DFT results

[r²SCAN] amorphous InGaZnO4 (cooled at 270 K/ps), O atom (bonded to 2 In, 1 Ga and 1 Zn; 3.48 Å from the defect) at an O vacancy (charge 0; the missing O was bonded to 2 Ga and 1 Zn; nearest metals Zn at 1.6 Å, Ga at 1.8 Å, Ga at 1.8 Å, Zn at 3.2 Å and In at 3.4 Å) (remark: such values missed their lab check; a learned potential made the glass): C_Q(¹⁷O) = -2.42 MHz, quadrupolar asymmetry = 0.72
[HSE06 on r²SCAN geometries] amorphous In-Ga-O with In:Ga = 1:1, O atom (bonded to 2 In and 2 Ga; to 1 In and 2 Ga without the defect; 3.51 Å from the defect) at an O vacancy holding two H (charge +2; as one H on metal and a hydroxyl; the missing O was bonded to 1 In and 2 Ga; nearest metals Ga at 1.8 Å, Ga at 1.9 Å, In at 2.4 Å, Ga at 3.4 Å and In at 3.8 Å) (remark: such values missed their lab check; a learned potential made the glass): C_Q(¹⁷O) = -3.02 MHz
[LAK on r²SCAN geometries] amorphous In-Ga-O with In:Ga = 3:1, O atom (bonded to 4 In; 3.26 Å from the defect) at an O vacancy (charge 0; the missing O was bonded to 2 In and 1 Ga; nearest metals Ga at 1.6 Å, In at 2.0 Å, In at 2.2 Å, Ga at 3.0 Å and In at 3.5 Å) (remark: such values missed their lab check; a learned potential made the glass): C_Q(¹⁷O) = 2.20 MHz
[LAK on r²SCAN geometries] amorphous Ga2O3 (a-Ga2O3), O atom (bonded to 3 Ga at 1.84 to 1.98 Å), quenched structure 2, no defects (remark: such values missed their lab check; a learned potential made the glass): C_Q(¹⁷O) = 4.90 MHz
[r²SCAN] amorphous multicomponent oxide with In, Ga and Zn cations in a mole ratio of 1:3:2, O atom (bonded to 2 Ga and 1 Zn; to 1 In, 2 Ga and 1 Zn without the defect; 2.85 Å from the defect) at interstitial H (charge -1; as a hydroxyl; nearest metals Ga at 2.4 Å, Zn at 2.5 Å, In at 3.1 Å, Ga at 3.4 Å and Zn at 3.7 Å) (remark: such values missed their lab check; a learned potential made the glass; it may ionize in a larger cell; metals trap two of the electrons, and in HSE06 such forms are almost never as stable as charge +1): C_Q(¹⁷O) = 4.56 MHz, quadrupolar asymmetry = 0.69
[LAK on r²SCAN geometries] amorphous In-Ga-Zn oxide (In:Ga:Zn = 4:2:3), O atom (bonded to 2 In, 1 Ga and 1 Zn; 3.61 Å from the defect) at interstitial H (charge +1; as a hydroxyl; nearest metals Zn at 2.4 Å, In at 2.4 Å, In at 2.7 Å, In at 2.8 Å and In at 3.0 Å) (remark: such values missed their lab check; a learned potential made the glass): C_Q(¹⁷O) = 2.39 MHz
[r²SCAN] amorphous In-Zn-O with In:Zn = 1:1, O atom (bonded to 1 In and 3 Zn; 3.77 Å from the defect) at an O vacancy (charge +2; the missing O was bonded to 3 In and 1 Zn; nearest metals In at 2.1 Å, Zn at 2.5 Å, In at 2.6 Å, In at 2.6 Å and In at 3.5 Å) (remark: such values missed their lab check; a learned potential made the glass; includes a lasting rearrangement of the glass): C_Q(¹⁷O) = 5.41 MHz, quadrupolar asymmetry = 0.28
[LAK on r²SCAN geometries] amorphous Ga-Zn-O with Ga:Zn = 1:1, O atom (bonded to 3 Ga; 2.78 Å from the defect) at interstitial H (charge +1; as a hydroxyl; nearest metals Ga at 2.4 Å, Ga at 2.5 Å, Ga at 2.5 Å, Zn at 2.6 Å and Zn at 2.7 Å) (remark: such values missed their lab check; a learned potential made the glass): C_Q(¹⁷O) = 4.02 MHz